PBEsol gives the (11-20) facet of rhombohedral Si2CGe (R3m) (8.4 Å thick) an average nearest-neighbor distance of 2.018 Å, a z_max − z_min of the slab's atomic positions of 8.273 Å and a smallest interatomic separation of 1.831 Å.
PBE gives the (11-20) surface of NbMoN2 (P-6m2) (7.4 Å film) an average nearest-neighbor distance of 2.091 Å, a z_max − z_min of the slab's atomic positions of 5.905 Å and a smallest interatomic separation of 2.022 Å.
PBEsol predicts that the (11-20) facet of rhombohedral CuInSe2 (R3m) (8.2 Å thick) has an average nearest-neighbor distance of 2.419 Å, a z_max − z_min of the slab's atomic positions of 6.689 Å and a smallest interatomic separation of 2.314 Å.
r2SCAN predicts that the (010) facet of monoclinic KO3Cl (8.4 Å thick) has an average nearest-neighbor distance of 1.729 Å, a z_max − z_min of the slab's atomic positions of 7.812 Å and a smallest interatomic separation of 1.474 Å.